r2SCAN gives the Sc-Pd-Ni-Cu compound Sc4PdNi2Cu (No. 166) (+0.5% biaxial strain parallel to (10-10)) a DOS near E_F (about ±0.2 eV) of 0.621 states/eV per atom, an energy difference ΔE with respect to the unstrained lattice of 0.493 meV per atom and a mean biaxial stress (tension positive) of 0.896 GPa. HSE06 predicts that YMoN3 (yttrium molybdenum nitride) (No. 40) (+0.75% biaxial strain parallel to (010)) has a theoretical lowest direct bandgap of 2.255 eV. HSE06 gives Cd2RbBO3BrCl (No. 146) a lowest optical-branch frequency at the BZ center (negative for an imaginary mode) of 27.03 cm^-1. r2SCAN predicts that Bi2PS (R-3m) has a DOS near E_F (about ±0.2 eV) of 0.444 states/eV per atom and an average Fermi velocity of 8.880 10⁵ m/s.